Task: estimate the HSE06 hybrid DFT result for the Lu_Hf–W_Hf center in baddeleyite-type HfO2 (charge 0, spin 1/2, about C1 symmetry, nucleus: O with 1 W at 1.96 Å, 1 Hf at 2.04 Å and 1 Lu at 2.17 Å, 1.96 Å from the atom with the most spin).
Answer: ¹⁷O isotropic hyperfine coupling constant 1.59 MHz, ¹⁷O anisotropic hfi parameter (A∥ − a)/2 -4.37 MHz, C_Q(¹⁷O) -3.00 MHz, η_Q 0.61, spin-up minus spin-down electron count in the atom's Voronoi cell 0.028 electrons and p-orbital spin population in the atom's PAW sphere 0.006 electrons